Calculated properties

When La2CuIn (Fm-3m) is calculated with DFT-PBEsol, the E$_{form}$ is -0.23 eV atom⁻¹.
Experimentally, Y2O3 (Ia-3) has a band gap of 5.6 eV (approximate value). When A-type yttrium sesquioxide is calculated with r²SCANh, the calculated bandgap is 5.54 eV.
We ran r²SCAN+rVV10 on RbNaCrSe$_{2}$ (P2$_{1}$/m) and found that its E$_{form}$ is -1.03 eV atom⁻¹.
When the (100) surface plane of TcMn$_{4}$OsZn$_{2}$C (Pmmm) is calculated with DFT-r2SCAN, the surface energy σ is 1.97 J/m2.
When K$_{2}$Fe$_{3}$O$_{4}$ (Ibam) is calculated with r²SCAN+U, the net spin moment is 0.00 μB per atom.
When AlRhO$_{3}$ (R3c) (no spin) is calculated with r²SCAN+U, the E$_{form}$ is -2.16 eV atom⁻¹.
We ran DFT-r2SCAN on HfFe2Si2 (Pbcm) and found that its G-modulus is 104 GPa and its tensile modulus is 260 GPa.
We ran r²SCAN+U+rVV10 on CoSbO$_{2}$(PO$_{4}$) (I4$_{1}$/amd) and found that its crystallographic density D$_{x}$ is 5.11 g/cm^3 and its decomposition energy (negative if stable) is 120 meV per atom.